aqueous-phase Ge–O bond breaking by the HF2⁻ anion in germanium silicate modeled by the GeF3-OSi(OH)3 cluster, associative pathway, 3 additional explicit waters, etchant concentration 1 mol/L
functional: PBE0-D3(BJ)/SMD//B3LYP-D4
remark: this method missed its lab check
largest free energy barrier at 25 °C measured from the reactants or any preceding minimum: 33.5 kJ mol⁻¹
log10 of the per-bond transition state theory rate in s⁻¹ at 25 °C in 1 M etchant: 6.9

zircon-type hafnium silicate, B at the Si position paired with Y at the Hf position, charge -1, spin 1/2, about Cs symmetry, nucleus: O with 1 B at 1.48 Å, 1 Hf at 2.20 Å and 1 Y at 2.44 Å, with the most spin
functional: r²SCAN on HSE06 geometries
remark: in a test radical the isotropic part was over 25% off the all-electron value
¹⁷O isotropic hyperfine coupling constant: -64.0 MHz
anisotropic ¹⁷O hyperfine coupling constant b (A∥ = a + 2b): -75.3 MHz

α-cristobalite SiO2(101) with 4.9 single silanols per nm², band of the antisymmetric N-C stretch of CH3 bonded to N (mixed with the rock of CH3 bonded to N; the lower in wavenumber of 2 such; one mode per cell) at the reacting site before the step O-Hf(C5H5)(NMe2)2* → O-HfH(C5H5)(NMe2)* + MeN=CH2 (earlier: HfCp(NMe2)3 binds at O-H and loses NMe2 as HNMe2), 1.6 nm² cell
functional: GGA-PBEsol
remark: not checked against measurements; rough, from few k-points
I_IR per cell (in-plane, x + y): 21 km/mol

AlN (wurtzite), Sr content 8.33% and Zr content 8.33% of cation sites, stress-free, Al40Sr4Zr4N48 SQS supercell, one configuration
functional: HSE06 on r²SCAN+rVV10 geometries
remark: this method missed its lab check
computed electronic band gap (counting any defect levels): 3.30 eV